Formula	Case	Method	Remark	Shortest Mo–O bond length [Å]	Largest bonded Mo–O distance [Å]	min. Mo-Mo bond distance [Å]	Upper end of the Mo–Mo bond-length range [Å]	Substrate–adsorbate bond distance d(Mo–O) [Å]
Mo(110) slab with a p(2×1) array of O adatoms in threefold-coordinated hollows (½ monolayer)	surface Mo atom (bonded to 2 O and 10 Mo, and to O of the adsorbate; 1.1 Å below the adsorbate-free surface's top heavy atom) beside intact adsorbed MoOCl4, at a coverage of 0.89/nm²	r2SCAN+rVV10	partly dissociated, with a bond stretched by over 18%; at best metastable, as a reacted form is lower	2.03	2.06	2.66	3.18	2.22